DFT results

formula & system & method & remark & result \\
\hline
hydroxylated (0001) surface of α-Al$_2$O$_3$ with a bridging OH density of 15.3 nm⁻² & Al atom (bonded to C and 2 Cl, and to O of the surface) of intact adsorbed AlMeCl2, adsorbed at an areal density of 0.73/nm² & PBEsol ΔSCF on r2SCAN+rVV10 geometries & not checked against measurements & core-level Al 2p3/2 binding-energy shift (relative to Al bonded to C and 2 Cl in gaseous AlMeCl2) -2.87 eV \\
clean AlN(10$\bar{1}$0) & Al atom (in AlCl2; bonded to 2 Cl, and to 2 N and Al of the surface) of reacted AlCl3 (split into AlCl2 (on Al and N) and Cl (on Al)), adsorbed at an areal density of 1.08/nm² & r2SCAN ΔSCF on r2SCAN+rVV10 geometries & its lab check passed, but had no case like this; other products may be lower & core-level Al 2p3/2 binding-energy shift (relative to the substrate's own line) 2.36 eV; initial-state part of the Al 2p3/2 shift (relative to the substrate's own line) 2.20 eV; final-state (screening) part of the Al 2p3/2 shift (relative to the substrate's own line) 0.16 eV \\
clean NiAl(110) & surface Al atom (bonded to 6 Ni and 3 Al, and to F and C of the adsorbate; 0.1 Å above the adsorbate-free surface's top heavy atom) beside reacted hexafluorobutadiene (split into 2 × F (on Al) and C4F4 (on Al and Ni)), adsorbed at an areal density of 1.08/nm² & PBEsol ΔSCF on r2SCAN+rVV10 geometries & its lab check passed, but had no case like this; other products may be lower & core-level Al 2p3/2 binding-energy shift (relative to the substrate's own line) 0.88 eV \\
clean RuAl(110) & surface Al atom (bonded to 6 Ru and 4 Al, and to C of the adsorbate; level with the adsorbate-free surface's top heavy atom) beside reacted GaMe3 (split into CH3Ga (on Ru), CH3 (on Ru) and CH3 (on Al and Ru)), adsorbed at an areal density of 1.00/nm² & r2SCAN ΔSCF on r2SCAN+rVV10 geometries & its lab check passed, but had no case like this; other products may be lower & core-level Al 2p3/2 binding-energy shift (relative to the substrate's own line) 0.57 eV; initial-state part of the Al 2p3/2 shift (relative to the substrate's own line) 0.67 eV; final-state (screening) part of the Al 2p3/2 shift (relative to the substrate's own line) -0.10 eV \\